Calculated properties

Ru2NbN2 (R3m, #160), lattice fixed to that of Hf2NbN2 | DFT (LDA) | electronic density of states near the Fermi level (within about 0.2 eV) 0.807 states/eV per atom
GeIn2Te4, 2D slab, in-plane strain: -0.75%, biaxial | DFT-r2SCAN | electronic density of states near the Fermi level (within about 0.2 eV) 0.185 states/eV per atom | energy difference ΔE with respect to the unstrained lattice 0.987 meV atom⁻¹ | mean in-plane stress (σxx + σyy)/2 (negative in compression) -0.929 N/m
YReRu2Si2 (Cmmm, #65) | WC | electronic density of states near the Fermi level (within about 0.2 eV) 0.822 states/eV per atom
AgNiCu2 (P4mm, #99) | DFT-PBEsol (remark: doubtful) | electronic density of states near the Fermi level (within about 0.2 eV) 0.519 states/eV per atom
PdNb2S3Se3, 2D slab | DFT-r2SCAN | electronic density of states near the Fermi level (within about 0.2 eV) 0.154 states/eV per atom
TiAl (titanium aluminide) (P-6m2, #187), biaxial ε∥ = -1%, (0001) plane | DFT (LDA) | electronic density of states near the Fermi level (within about 0.2 eV) 1.145 states/eV per atom | Fermi-surface average of vF 3.121 10⁵ m/s | energy difference ΔE with respect to the unstrained lattice 1.637 meV atom⁻¹ | mean biaxial stress (tension positive) -2.309 GPa
Hf2WSiC4 (P3m1, #156), under 2 GPa | DFT-PBEsol | electronic density of states near the Fermi level (within about 0.2 eV) 0.458 states/eV per atom
PbHf3C3Sn (P3m1, #156), under 6 GPa | DFT-PBEsol | electronic density of states near the Fermi level (within about 0.2 eV) 0.225 states/eV per atom
Hf2Ti2N3 (R3m, #160), lattice fixed to that of Hf2Zr2N3 | DFT-PBEsol | electronic density of states near the Fermi level (within about 0.2 eV) 0.706 states/eV per atom
Ca2Hg3Ge (R-3m, #166), +1% uniaxial strain parallel to [11-20] | DFT-PBEsol | electronic density of states near the Fermi level (within about 0.2 eV) 0.456 states/eV per atom | energy difference ΔE with respect to the unstrained lattice 0.850 meV atom⁻¹ | uniaxial stress (+ tensile, − compressive) 0.985 GPa
1T-tantalum disulfide | r2SCAN+rVV10 | electronic density of states near the Fermi level (within about 0.2 eV) 0.494 states/eV per atom | Fermi-surface average of vF 5.396 10⁵ m/s
ordered TaAs0.5P0.5 (Imm2, #44), biaxial ε∥ = -1.5%, (001) plane | TPSS | electronic density of states near the Fermi level (within about 0.2 eV) 0.132 states/eV per atom
NbPF (P-6m2, #187) | DFT-r2SCAN | electronic density of states near the Fermi level (within about 0.2 eV) 0.404 states/eV per atom
Li2NbSe2 (P-4m2), +0.8% biaxial strain in the (001) plane | DFT-PBEsol | electronic density of states near the Fermi level (within about 0.2 eV) 0.742 states/eV per atom | energy difference ΔE with respect to the unstrained lattice 0.360 meV atom⁻¹ | mean biaxial stress (tension positive) 0.431 GPa
NaMoSe3 (Pm-3m, #221) | DFT (LDA) | electronic density of states near the Fermi level (within about 0.2 eV) 0.707 states/eV per atom | Hill shear modulus 23.49 GPa | Hill-averaged Young's modulus 64.14 GPa | elastic constant C11 129.8 GPa | elastic constant C12 54.30 GPa | elastic constant C44 16.92 GPa
ZrWMo2N4 (P-3m1, #164), biaxial ε∥ = -1.5%, (11-20) plane | WC (remark: doubtful: the k-mesh, or the interpolation on it, may be too coarse) | electronic density of states near the Fermi level (within about 0.2 eV) 0.393 states/eV per atom
NbTaGe2 (P4/mmm) | DFT-PBE | electronic density of states near the Fermi level (within about 0.2 eV) 0.702 states/eV per atom | Fermi-surface average of vF 4.945 10⁵ m/s | Hill shear modulus 57.52 GPa | Hill-averaged Young's modulus 152.7 GPa | elastic constant C11 224.8 GPa | elastic constant C12 175.0 GPa
ordered Ge0.125Si0.875 (R3, #146) | DFT-PBEsol | electronic density of states near the Fermi level (within about 0.2 eV) 0.121 states/eV per atom
MoReTe4 (P-6m2, #187) | r2SCAN+rVV10 | electronic density of states near the Fermi level (within about 0.2 eV) 0.322 states/eV per atom | spin polarisation near the Fermi level 76.83 % | largest local magnetic moment (spin contribution) 1.000 μB
TaMo (Pm-3m, #221) | revPBE | electronic density of states near the Fermi level (within about 0.2 eV) 0.656 states/eV per atom | Fermi-surface average of vF 7.244 10⁵ m/s
PrCuO2 (R-3m, #166), -1% uniaxial strain parallel to [1-100] | DFT-PBE (remark: doubtful: the cells may be in different spin or electronic states, so their differences needn't come from the stated change) | electronic density of states near the Fermi level (within about 0.2 eV) 1.019 states/eV per atom | Fermi-surface average of vF 0.565 10⁵ m/s | energy difference ΔE with respect to the unstrained lattice -1.198 meV atom⁻¹
Sm2YCdZn4 (R-3m, #166) | DFT (LDA) | electronic density of states near the Fermi level (within about 0.2 eV) 2.448 states/eV per atom | spin polarisation near the Fermi level 76.41 % | largest local magnetic moment (spin contribution) 5.448 μB
Mg7Li (P-6m2), -1.5% biaxial strain in the (0001) plane, other dimensions held | PBE+D4 | electronic density of states near the Fermi level (within about 0.2 eV) 0.385 states/eV per atom | energy difference ΔE with respect to the unstrained lattice 2.918 meV atom⁻¹ | mean biaxial stress (tension positive) -1.427 GPa
VSn2S6 (P-3m1, #164), -1% uniaxial strain parallel to [11-20] | DFT (LDA) | electronic density of states near the Fermi level (within about 0.2 eV) 0.287 states/eV per atom | spin polarisation near the Fermi level 84.54 % | largest local magnetic moment (spin contribution) 1.365 μB